Compound & Case & Functional & Remark & Fermi-referenced Ru 3d5/2 XPS binding energy calibrated to a single measured peak [eV] & ΔEB(Ru 3d5/2) relative to the substrate line [eV] \\
\hline
bare (0001)-oriented ruthenium surface & surface Ru atom (bonded to 9 Ru, and to O of the adsorbate; level with the adsorbate-free surface's top heavy atom; one of 2 alike) beside intact adsorbed MeSO3H, coverage = 0.99/nm2 & PBEsol ΔSCF on r2SCAN+rVV10 geometries & its lab check passed, but had no case like this; at best metastable, as a reacted form is lower & 279.79 & -0.20 \\